DFT results

[r2SCAN meta-GGA] AuZnGe in F-43m: average DOS within approximately ±0.4 eV of the Fermi level = 0.263 states/eV per atom
[r2SCAN+SOC] TaMo7Ga4C4 in C2/m, closely spaced dopants: average DOS within approximately ±0.4 eV of the Fermi level = 0.545 states/eV per atom
[optB88-vdW] CuNiAl4Ru4 in P4/m: average DOS within approximately ±0.4 eV of the Fermi level = 0.723 states/eV per atom
[HSE06 hybrid DFT] Ni2In3 in P-3m1, Au substituting for Ni, 1 in 12: average DOS within approximately ±0.4 eV of the Fermi level = 0.257 states/eV per atom